Calculated properties

| Compound | System | Theory | Remark | Result |
|---|---|---|---|---|
| added chlorine atom in amorphous Ta75Si25 | in one cell, at the highest saddle of the easiest endless path, with nearby atoms Ta 2.31, Si 2.52, Ta 2.54, Ta 2.68, Ta 2.71 Å away | DFT-r2SCAN | a learned potential made the glass | lowest (imaginary) vibrational frequency of Cl in the frozen host, of three modes 140 cm⁻¹; Cl vibrational frequency (host atoms fixed, middle of three modes) 210 cm⁻¹; ω_max of the three Cl vibrational modes in the frozen-host approximation 356 cm⁻¹ |
| clean (-111)-oriented monoclinic HfO2 surface | Ta atom (bonded to 5 N, and to O of the surface) of intact adsorbed Ta(NMe2)5, adsorbed at an areal density of 0.76/nm² | HSE06 ΔSCF on r²SCAN+rVV10 geometries | not checked against measurements; partly dissociated, with a bond stretched by over 18%; less sure for a transition metal in a compound | Ta 4f7/2 binding-energy shift from the gas-phase Ta(NMe2)5 reference (Ta bonded to 5 N) 1.04 eV |
| In-Ga-Zn oxide (amorphous, 10:1:1 metal atomic ratio) | O atom (neighbours In at 2.12 Å (which has 6 O), In at 2.15 Å (5 O), In at 2.20 Å (6 O), In at 2.27 Å (5 O)), quenched, defect-free, sample ID 7, 1 eV broadening applied, energy calibrant: measured ZnO peak | LAK with a full core hole on r²SCAN geometries | such values missed their lab check; a learned potential made the glass | O K-edge absorption threshold (taken at a cross-section of 0.25 Mb) 531.87 eV; E_centroid (O K-edge XAS, 528–548 eV) 538.04 eV; E_peak (O K-edge XAS, peak 1 of 2) 533.8 eV; position of the 2nd of 2 oxygen K-edge absorption peaks 538.9 eV |
| surface reaction CH3CH2I_ads → CH2CH2I_ads + H_ads on Ir(111) with 2.9 × 10¹⁴ cm⁻² of preadsorbed CH2CHCH2 | periodic surface cell of 1.03 square nanometres | harmonic transition-state theory on r²SCAN+rVV10//rev-vdW-DF2 | the same calculation in rev-vdW-DF2 missed its lab check on clean surfaces' barriers; the layer rearranges into a higher form than its reference, and a lower one may exist; any barrier to entering the layer is left out; further bonds break past the saddle | log10(sr) at 300 °C, with sr the reactive sticking coefficient without blocking by the layer 0.0 |